Calculated properties

tetragonal Rb2Cd2F4BrCl in I4mm was studied in DFT-r2SCAN, where its cell parameter a equals 6.006 Å, its length of lattice vector c equals 13.11 Å, its mass density equals 4.123 g/cm^3 and its mean NN distance equals 2.403 Å.